First-principles data

At the DFT-HSE06 level, ordered In0.625Ga0.375P (Cm) shows a theoretical maximum gap around the Fermi energy of 1.449 eV and a theoretical energy of the lowest unoccupied state relative to the highest occupied state of 1.449 eV.
At the mTASK level, neutral antisite zinc on the sulfur sublattice (Zn_S) (next to 1 Cd, 2 Hg and 1 Zn) in CdHgZnS3 (Pmm2) (24 atoms per supercell) shows a theoretical maximum gap around the Fermi energy of 0.849 eV.
At the r2SCAN0 level, tin on the silicon site (Sn_Si) in melilite-type Ba2MgSi2O7 (1 out of 8) shows a theoretical maximum gap around the Fermi energy of 6.558 eV and a theoretical energy of the lowest unoccupied state relative to the highest occupied state of 6.558 eV. When Ba2MgSi2O7 (phase not stated) is measured, the band gap is 7.44 eV (approximate, host of Eu-doped phosphor, photoluminescence excitation).
According to HSE06+D3(BJ), ordered Hf0.75Zr0.25S1.25Se0.75 (P3m1) has a theoretical maximum gap around the Fermi energy of 0.768 eV and a theoretical energy of the lowest unoccupied state relative to the highest occupied state of 0.768 eV.
At the AM05 level, double perovskite MgLa2GeO6 shows a theoretical maximum gap around the Fermi energy of 4.309 eV and a theoretical energy of the lowest unoccupied state relative to the highest occupied state of 4.309 eV.
At the MS-B86bl level, CaCO3-IIIb shows a theoretical maximum gap around the Fermi energy of 5.647 eV and a theoretical energy of the lowest unoccupied state relative to the highest occupied state of 5.647 eV.
At the GW (G₀W₀@HSE06) level, oxygen on the fluorine site (O_F) (next to 8 F, 1 La, 1 Na and 2 Sr) in NaSrLaF6 (P3) (16.7% O doping) (remark: doubtful) shows a theoretical maximum gap around the Fermi energy of 5.888 eV.
At the DFT-HSE06 level, rhodium on the cobalt site (Rh_Co) in Mg2Co3CuO8 (R3m) (1 out of 6) shows a theoretical maximum gap around the Fermi energy of 1.547 eV, a theoretical energy of the lowest unoccupied state relative to the highest occupied state of 0.369 eV, a total spin magnetic moment of the cell of 4 μB and a largest local magnetic moment (spin contribution) of 0.806 μB.
At the rVV10 level, Zr substituting for In (site 2 of 2) in InTeH (P1) (1 in 8) (remark: doubtful: the moment doesn't fit the electron count, so bands are partly filled on this k-mesh) shows a theoretical maximum gap around the Fermi energy of 0.554 eV and a theoretical energy of the lowest unoccupied state relative to the highest occupied state of 0.000 eV.
At the HISS level, a neutral oxygen vacancy (Vac_O) (site 8 of 8) in HfTi2VO8 (Cm) (36 atoms per supercell) shows a theoretical maximum gap around the Fermi energy of 3.062 eV, a theoretical energy of the lowest unoccupied state relative to the highest occupied state of 3.062 eV, a total spin magnetic moment of the cell of 5 μB and a largest local magnetic moment (spin contribution) of 1.550 μB.
At the TASK level, selenium on the iodine site (Se_I) (site 2 of 2) in SrI2 (R-3m) (1 out of 16) shows a theoretical maximum gap around the Fermi energy of 4.269 eV and a theoretical energy of the lowest unoccupied state relative to the highest occupied state of 1.320 eV.
According to r2SCANh, rhenium on the copper site (Re_Cu) in wurtzite-stannite MgCu2SiS4 (1 out of 8) has a theoretical maximum gap around the Fermi energy of 1.121 eV, a theoretical energy of the lowest unoccupied state relative to the highest occupied state of 1.121 eV and a total spin magnetic moment of the cell of 2 μB. Measurements on undoped MgCu2SiS4 (orthorhombic, Pmn21) find a band gap of 3.2 eV.